First-principles data

- ordered In₀.₅Ga₀.₅Se (P3m1): HSE06+D3 a-axis lattice constant 3.885 angstrom, c lattice constant 16.78 angstrom, density ρ 5.185 g cm⁻³, mean distance to the closest neighbouring atom 2.553 angstrom, min. In–1NN distance 2.607 angstrom, longest In–X distance (X = first-shell neighbor) 2.623 angstrom
- AlBN₂ (R3m), P = 10 GPa: r²SCAN a-axis lattice constant 2.811 angstrom, c lattice constant 27.63 angstrom, density ρ 3.468 g cm⁻³, mean distance to the closest neighbouring atom 1.637 angstrom, min. N–1NN distance 1.508 angstrom, longest N–X distance (X = first-shell neighbor) 1.853 angstrom
- Ge₅Si₂C (P3m1), +1.5% [112̄0] uniaxial strain: r²SCAN a-axis lattice constant 3.792 angstrom, c lattice constant 12.40 angstrom, density ρ 4.594 g cm⁻³, mean distance to the closest neighbouring atom 2.230 angstrom, min. Ge–1NN distance 2.247 angstrom, longest Ge–X distance (X = first-shell neighbor) 2.464 angstrom
- CaAg₂GeS₄ (I222): r²SCAN a-axis lattice constant 6.846 angstrom, unit-cell edge length b 7.150 angstrom, c lattice constant 7.152 angstrom, density ρ 4.332 g cm⁻³, mean distance to the closest neighbouring atom 2.377 angstrom